## ligand-exchange intermediate for WOF4(g) + TiCl4(g) → WOClF3(g) + TiCl3F(g), total spin 0, having both the existing and the new bonds
ωB97X-D3(BJ) results
W–F distance (bond broken in the reaction): 1.94 Å
W–F Mayer BO (bond cleaved in the reaction): 0.65
Ti–Cl distance (bond broken in the reaction): 2.30 Å
Ti–Cl Mayer BO (bond cleaved in the reaction): 0.84
separation of the tungsten and chlorine atoms between which the reaction forms a bond: 2.72 Å
Mayer bond order of the new W–Cl bond made by the reaction: 0.29

## step MoOCl4* + SiI3* → MoOCl3* + SiClI3* on the Si-terminated (10-11) facet of hexagonal MoSi2
harmonic transition-state theory on optB88-vdW//rev-vdW-DF2 results
remark: the same calculation in rev-vdW-DF2 missed its lab check on barriers; the surface itself rearranges; an adsorbate has partly split; the path may rise further; only an estimate, as no saddle converged; further bonds break past the saddle
lg(kf/s⁻¹) at 200 °C, site-normalised, unit coverages: -5.0
lg(kf/s⁻¹) at 300 °C, site-normalised, unit coverages: -1.9
lg(kf/s⁻¹) at 400 °C, site-normalised, unit coverages: 0.3

## subsurface interstitial O under the Co/Si-terminated CoSi(100) surface, the most weakly bound atom of an adsorbed layer of 10.3 O atoms/nm² (8 per cell), with the others left on the surface, most stable site 2.15 to 4.3 Å deep
rev-vdW-DF2 results
remark: this method missed its lab check on pure metals; reference state: metastable, as a structure with a displaced host atom lies lower
E_rel with respect to O_ads: 2.74 eV

## monoclinic HfO2, complex of Y at the Hf position and Sc at the Hf position, charge -1, spin 1/2, about C1 symmetry, nucleus: Hf with 7 O at 2.02 to 2.21 Å, 2.17 Å from the atom with the most spin
hybrid DFT (HSE06) results
remark: this charge is never the stable one; the isotropic part lacks core polarization
isotropic component of the ¹⁷⁷Hf hyperfine tensor: -17.6 MHz
dipolar ¹⁷⁷Hf hyperfine coupling constant T (A∥ = a_iso + 2T): -0.75 MHz

## amorphous In-Zn-O with In:Zn = 5:1, In atom (with a share of the trapped electrons; neighbours O at 2.14, 2.25, 2.26 and 2.27 Å; nearest metal In at 3.03 Å; 3.35 Å from the defect) at interstitial H (charge -1; as a hydroxyl; nearest metals Zn at 2.5 Å, In at 2.6 Å, In at 2.6 Å, In at 2.7 Å and In at 3.1 Å)
HSE06 ΔSCF on r2SCAN geometries results
remark: not checked against measurements; a learned potential made the glass; it may ionize in a larger cell; metals trap two of the electrons, and in HSE06 such forms are almost never as stable as charge +1; includes a lasting rearrangement of the glass; without the cell's charged background, about 0.2 eV higher per unit of positive charge
In 3d core-level binding energy shift relative to the In average in the defect-free film: -0.59 eV

## alpha-Al2O3 (R-3c), Ca on Al's site next to Ca on Al's site, in its lowest form at each charge
DFT (r2SCAN) results
remark: the pair may not be bound; not checked against measurements
lowest principal value of the elastic dipole tensor for q = -2, EF = E_VBM (positive = expansive): 17.7 eV
elastic dipole tensor, middle principal component, q = -2, EF at VBM, positive if the defect expands the lattice: 50.9 eV
largest elastic dipole eigenvalue at charge -2, Fermi energy at the valence-band maximum (positive if the lattice expands): 54.0 eV

## H-covered Si(100)-p(2×1) with all dimers doubly occupied (one H per dimer Si), F atom (bonded to Si of the surface) of reacted hexafluorobutadiene (split into C4F5 (on Si) and F (on Si)), 0.85 nm⁻² coverage
PBEsol ΔSCF on r2SCAN+rVV10 geometries results
remark: not checked against measurements; other products may be lower
core-level F 1s binding-energy shift relative to F bonded to C in gaseous C4F6, F-C 1.35 Å: -3.29 eV

## α-cristobalite SiO2(101) surface with 4.9 single silanol groups/nm², reaction O-Ta(NMe2)4* + H2O + H2O → O-Ta(NMe2)3(OH)* + HNMe2 + H2O (co-reactant's ligand exchange; following O-H* + Ta(NMe2)5 → O-Ta(NMe2)4* + HNMe2; the grafted Ta is bonded to one O of the surface), computational cell spanning 1.63 nm^2
transition-state theory on r2SCAN+rVV10 results
remark: this method missed its lab check on barriers; a barrierless path may exist; the products lie above the transition state
log10 k for the surface reaction of the adsorbed reactant (k in s⁻¹, 100 °C): 10.1
log10 k for the surface reaction of the adsorbed reactant (k in s⁻¹, 200 °C): 10.3
log10 k for the surface reaction of the adsorbed reactant (k in s⁻¹, 300 °C): 10.4
log10 k for the surface reaction of the adsorbed reactant (k in s⁻¹, 400 °C): 10.4

## the reaction HfH(Cp)* → Hf(Cp)* + H* on Hf/N-terminated HfN(100)
harmonic transition-state theory on RPBE//rev-vdW-DF2 results
log10 kf(200 °C) in s⁻¹: 4.3
log10 kf(300 °C) in s⁻¹: 5.9
log10 kf(400 °C) in s⁻¹: 7.1
log10 kb (s⁻¹ per site, unit coverages) at 300 °C: 8.9

## (2×1) Ge(100) with one hydrogen atom chemisorbed on each atom of the surface dimers, etch step (*Ge)2(*GeH)Ge• + CH3Cl(g) → (*Ge)2(*GeH)GeCl + CH3(g) (the dangling bond taking Cl from CH3Cl), lateral cell size: 1.28 nm²
HSE06-D3(BJ)//r2SCAN+rVV10 results
remark: not checked against measurements
reactant adsorption energy (negative if bound): -0.29 eV
reaction energy ΔEr (free reactants → free products): -0.03 eV
final-state energy relative to the separated reactants (products still adsorbed): -0.09 eV
energy required to desorb the volatile reaction product: 0.05 eV

## CoH on Co/Si-terminated CoSi2(110)
optB88-vdW//rev-vdW-DF2 results
remark: the same calculation in rev-vdW-DF2 missed its lab check
E_f relative to Co(s) and H2(g): -1.15 eV

## monoclinic ZrO2, complex of an interstitial F atom and Ge at the Zr position, charge 0, spin 1/2, about C1 symmetry, nucleus: O with 1 O at 2.07 Å and 3 Zr at 2.21 to 2.25 Å, part of the defect and with the most spin
r2SCAN on HSE06 geometries results
remark: a lower, rearranged state exists
¹⁷O nuclear quadrupole coupling e²Qq/h: -8.50 MHz
atomic spin population (Voronoi partitioning): 0.585 electrons

## wurtzite GaN (P63mc), F on N's site next to F on N's site, charge +1, spin 1/2, about C1 symmetry, nucleus: Ga with 3 N at 1.97 to 1.99 Å and 1 Ga at 2.51 Å, 3.13 Å from the atom with the most spin
hybrid DFT (HSE06) results
remark: this charge is never the stable one; the isotropic part lacks core polarization
⁶⁹Ga isotropic hyperfine coupling: 80.6 MHz
axial hyperfine coupling constant b of ⁶⁹Ga (with A∥ = a + 2b): 21.1 MHz

## 4H-SiC, complex of an interstitial F atom and Si on the C site, hexagonal C site, spin moment 0 μB in charge state +1 and 1 μB in charge state 0, metastable in charge state +1
DFT (r2SCAN) results
remark: one charge is never the lowest (negative U); this method missed its lab check
(0/+1) thermodynamic transition level above the valence band edge: 1.36 eV
(0/+1) thermodynamic transition level below the conduction band edge: 1.25 eV

## the reaction Ru(cyclo[C(CH(CH3)2)CHCHC(CH2)CHCH])* → Ru* + cyclo[C(CH(CH3)2)CHCHC(CH2)CHCH]* on Ru(0001)
harmonic transition-state theory on rev-vdW-DF2 results
remark: this method missed its lab check on barriers; an adsorbate's ring lies on the surface, and has nearly left its metal
log10 kf(200 °C) in s⁻¹: 9.4
log10 kf(300 °C) in s⁻¹: 10.0
log10 kf(400 °C) in s⁻¹: 10.4

## SiH3(NMe2) adsorbed on AlN(10-10), with one F on each top Al and one H on each top N, coverage 1.08 per nm², intact
r2SCAN+rVV10 results
surface distortion energy: 0.01 eV
energy cost of distorting the adsorbate from its free geometry to its adsorbed geometry: 0.03 eV
E_int between the deformed adsorbate and surface: -0.57 eV
nonlocal dispersion contribution to the adsorption energy: -0.29 eV